Calculated properties

We ran DFT-r2SCAN on Re solute in hexagonal hafnium diboride (No. 191) (rich limits set by the pure elements or spontaneous vacancies, ignoring other compounds) (remark: not checked against measurements; may not be converged with the cell's size; this route is in doubt) and found that its Q_int (equilibrium, Hf-rich, from the most stable site) is 10.80 eV and its Q_int (equilibrium, B-rich, from the most stable site) is 14.01 eV. We ran r2SCAN on r2SCAN+rVV10 geometries on an N atom (in H3N2; bonded to H and N, and to 2 Pt of the surface) of the adsorbed product of the step N2H4 → NHNH2* + H* (N2H4 dissociates at a bond to H) on bare Pt(111) (coverage 0.94 per nm²) (remark: the program warned about the relaxation's electronic state; the product may have lower forms) and found that its atoms-in-molecules (AIM) charge on N in the ground state is -0.65 e, its final-state partial charge on N from Bader analysis, including the charge of the core hole is -0.79 e and its Bader electron gain ΔN of the adsorbate in response to core ionization (overestimates the transferred charge) is 0.75. When the F(O)–Ag(Zn) complex in wurtzite zinc oxide (in its lowest form at each charge) is calculated with DFT-r2SCAN (remark: not checked against measurements), the E(+1/0) - E_VBM is 0.11 eV, the pressure coefficient of the (+1/0) transition level relative to the valence band maximum is -6 meV/GPa and the d[E_C − ε(+1/0)]/dP is 16 meV/GPa. When the recoil ejection of SiO from the surface of Si0.5Ge0.5(100)-(2×1), with one H on each dimer atom, then modified (added O: 3.3 per nm²) (kick along the outward normal to the group SiO as a whole with ligands that it shared with its neighbours, which has 3 Si-Ge and 1 O-Si bonds to the surface and whose Si lies 3.54 Å below the highest atom, 1.22 nm² cell at 0 K, one trajectory after a recoil of 14.81 eV) is calculated with r2SCAN molecular dynamics, the magnetic moment enclosed by the atom-centred spheres of the SiO at a simulation time of 6.86 fs is 0.00 Bohr magnetons, the magnetic moment enclosed by the atom-centred spheres of the SiO at a simulation time of 14.94 fs is 0.00 Bohr magnetons, the magnetic moment enclosed by the atom-centred spheres of the SiO at a simulation time of 23.72 fs is 0.15 Bohr magnetons, the magnetic moment enclosed by the atom-centred spheres of the SiO at a simulation time of 34.13 fs is 0.17 Bohr magnetons, the magnetic moment enclosed by the atom-centred spheres of the SiO at a simulation time of 46.13 fs is 0.08 Bohr magnetons and the magnetic moment enclosed by the atom-centred spheres of the SiO at a simulation time of 56.53 fs is 0.09 Bohr magnetons. When Al3Sc (Pm-3m) (L12 structure, under a constant hydrostatic pressure of 8 GPa, in tension along [111], other stresses relaxed, stress and strain counted from the hydrostatic state) is calculated with RPBE (remark: not checked against measurements), the theoretical tensile strength, taken at the first true-stress peak is 22.4 GPa and the engineering tensile strain at peak stress is 32.5 %. We ran DFT-HSE06 on oxygen vacancy (V_O) close to the interface between amorphous Y2O3 and amorphous SiO2 (3.7 Å into the amorphous Y2O3 from interface 1, at a site bonded to 3 Y) (remark: one site in one model) and found that its spin-only total magnetic moment of the supercell, charge state 0 is 0.00 Bohr magnetons and its shortest Y–Y internuclear distance across the vacancy with defect charge q = 0 is 3.66 Å. We ran DFT-r2SCAN on the F(C) defect in diamond (carbon) (charge -1, C3v symmetry, atom: the defect's F, with 1 C as neighbours) and found that its Einstein frequency along the stiffest axis (all other atoms fixed) is 821 cm^-1, its second-highest vibrational wavenumber from the single-atom partial Hessian (all other atoms frozen) is 384 cm^-1 and its lowest vibrational wavenumber from the single-atom partial Hessian (all other atoms frozen) is 374 cm^-1. When the reaction MoH2(EtCp)2* + O* → MoH2(cyclo[C(CHCH3)CHCHCHCH])(EtCp)* + OH* on Mo(110) precovered with 9.1 O per nm² (1.75 nm² cell) is calculated with RPBE//rev-vdW-DF2 (remark: the clean surface's cell may differ in width), the ΔE_TS relative to the clean surface (gas-phase reference for both) is 2.14 eV.